First-principles data

Li₅Y₃ (space group Amm2) by PET-OMat-S (machine-learned potential) → bulk elastic modulus 24 GPa
CsZnAs (space group C2/m) by PET-OMat-S (machine-learned potential) → bulk elastic modulus 16 GPa
Mn2Al5Ga (space group Cmmm) by DFT-r2SCAN → bulk elastic modulus 108 GPa
Ca5MgTeS5 (space group Cm) by SevenNet-l3i5 (machine-learned potential) → bulk elastic modulus 44 GPa
Hf2Ga5 (space group P4/mbm) by MACE-MPA-0 (machine-learned potential) → bulk elastic modulus 75 GPa
Ti₃Mo₅ (space group C2/m) by DFT-PBEsol → bulk elastic modulus 210 GPa
Y₃Rh₂AgIn₃ (space group P6̄2m) by PET-OMAD-S (machine-learned potential) → bulk elastic modulus 91 GPa
MnFe₂PtNi₄ (space group Amm2) by DFT-PBEsol → bulk elastic modulus 209 GPa
ordered ZrSe₀.₂₅S₁.₇₅ (space group R3m) by DFT-r2SCAN → bulk elastic modulus 44 GPa
TiMo₂W₃PtAl (space group P1) by DFT-r2SCAN → bulk elastic modulus 253 GPa
Sn₂GeSi₃N₈ (space group Cc) by MACE-MPA-0 (machine-learned potential) → bulk elastic modulus 155 GPa
CdPbO₃ (space group R3̄) by MACE-MPA-0 (machine-learned potential) → bulk elastic modulus 115 GPa